DFT results

crystal	space group	functional	remark	energy of mixing from SnSe2 and VSe2 in the P-3m1 structure [meV/atom]
VSnSe4	P2/m	DFT-LDA	doubtful: it includes the strain energy of another functional's geometry	85.99